DFT results

| Compound | Space group | Functional | Density [g/cm³] | Mean distance to the nearest neighbour [Å] | Lattice constant a [Å] | Lattice constant b [Å] | Lattice constant c [Å] | Β of the conventional cell [°] |
|---|---|---|---|---|---|---|---|---|
| Ge4C | C2/m | PBE | 5.360 | 2.134 | 19.46 | 3.729 | 5.362 | 105.5 |